Simulation summary

DFT (r2SCAN) gives the calcium aluminum niobium oxide Ca2AlNbO6 (space group P2_1/c) (remark: doubtful) a hole eff. mass (directional harmonic avg.) of 3.619 m₀.

DFT (r2SCAN) predicts that Y2Sc2Cu4O4Te3Se (space group I4mm) has a hole eff. mass (directional harmonic avg.) of 0.505 m₀.